r²SCAN run on Ca₂Y₂Zn₃ (space group R3̄m) finished: V/N = 26 A^3/atom
r²SCAN run on CrMnRhZn (space group F4̄3m) finished: V/N = 14 A^3/atom
r²SCAN+rVV10 run on C₁₄H₄₀Si₆ (space group P1̄) finished: V/N = 9 A^3/atom
r²SCAN+U run on BaTi₁₁O₂₀ (space group P1̄) finished: V/N = 11 A^3/atom
r²SCAN run on YbSnTeO₆ (space group P312) finished: V/N = 13 A^3/atom
r²SCAN run on LaMnPdSi₂ (space group I4̄m2) finished: V/N = 18 A^3/atom
r²SCAN run on Y₃RhPt₂InGe₂ (space group Amm2) finished: V/N = 20 A^3/atom
r²SCAN run on MnCu₈Zn₆ (space group R3̄) finished: V/N = 13 A^3/atom